Sc2Zn3Al3 [Amm2] was studied in r²SCAN, where its average net Bader charge per Sc atom equals 1.37 e, its average net Bader charge per Zn atom equals -0.68 e and its average net Bader charge per Al atom equals -0.24 e.

CsSnIO6 [No. 149] was studied in r2SCAN shifted to the HSE06 gap, where its long-wavelength refractive index equals 1.71, its clamped-ion dielectric permittivity ε(∞) equals 2.93, its 589 nm refractive index equals 1.74, its optical anisotropy Δn in the long-wavelength limit equals 0.040, its refractive-index anisotropy at 589 nm equals 0.043 and its Abbe's number equals 40.

Within r²SCAN, Ca2Zn3Ga [No. 8] is found to have a ratio of absorption cross-section to particle volume for a small sphere suspended in water at wavelengths of 400 to 700 nm of 20 μm²/μm³ and a ratio of absorption cross-section to particle volume for a small sphere suspended in water at wavelengths of 700 to 1350 nm of 4.6 μm²/μm³.

Within r2SCAN+rVV10, CsTlPu2Cl8 [No. 10] is found to have an electron effective mass along b of 31 m_e.

Within r²SCAN, Hf4Fe7Si6 [No. 229] is found to have an incompressibility of 169 GPa.

Within r2SCAN+rVV10, Fr3As2Br9 [No. 164] is found to have a ΔE_hull of 0.0 meV atom⁻¹, a D_calc of 5.26 g/cm3 and an energy of formation including the spin-orbit interaction of -1.214 eV atom⁻¹.

Within r²SCAN, ordered NiSb0.5As1.5 [No. 6] is found to have a Ni 3d PDOS per atom integrated over occupied states of 8.8, an occupied Ni 3d band center relative to the Fermi level of -2.75 eV, a Sb 5s PDOS per atom integrated over occupied states of 1.7, an occupied Sb 5s band center relative to the Fermi level of -9.63 eV, a Sb 5p PDOS per atom integrated over occupied states of 3.2 and an occupied Sb 5p band center relative to the Fermi level of -3.75 eV.

Ca2Au2InAl3 [No. 8] was studied in r²SCAN, where its nearest-neighbour bond length d(Au–Al) equals 2.61 angstrom, its nearest-neighbour bond length d(Au–In) equals 2.82 angstrom and its nearest-neighbour bond length d(Ca–Au) equals 2.94 angstrom.

Within r²SCAN, TaV2Ru3 [No. 123] is found to have an electric field gradient (EFG) V_zz at tantalum nuclei of -5.09 ×10²¹ V/m², an electric field gradient asymmetry η at the tantalum nucleus of 0.00, a Ta NQCC (absolute value) of 390 MHz, a highest-frequency Ta NQR line of 83.7 MHz, an electric field gradient (EFG) V_zz at vanadium nuclei of 1.57 ×10²¹ V/m² and an electric field gradient asymmetry η at the vanadium nucleus of 0.00.

Within r2SCAN+rVV10 shifted to the HSE06 gap, KNaZrSe3 [No. 15] is found to have a long-wavelength refractive index of 2.32, a clamped-ion dielectric permittivity ε(∞) of 5.36, a 589 nm refractive index of 2.59, an optical anisotropy Δn in the long-wavelength limit of 0.223, a refractive-index anisotropy at 589 nm of 0.369 and a direct-transition absorption onset at α = 1 × 10⁴ cm⁻¹ of 2.47 eV.

ZrW2O8 [P-3m1] was studied in r2SCAN+rVV10, where its in-plane (ab) electron effective mass equals 0.65 m_e and its m_e* along c equals 5.1 m_e.

Au9Ga2Bi [P6/mmm] was studied in r²SCAN, where its ρλ product along the least favorable axis equals 16.4 ×10⁻¹⁶ Ω m².

Within r2SCAN+rVV10, C16H11NO3 [No. 2] is found to have a calculated band gap E_g of 0.93 eV.

Within HSE, PdSnSe [No. 29] is found to have a calculated E_gap with SO coupling of 0.00 eV.

Within r²SCAN, Y4Ru3Pt [No. 47] is found to have a real part of the dielectric constant at a wavelength of 633 nm of -4.0 and an ε″(633 nm) of 12.

Within HSE, TlVBr4 [No. 12] is found to have a maximum absolute site-projected moment within V spheres of 1.86 μB.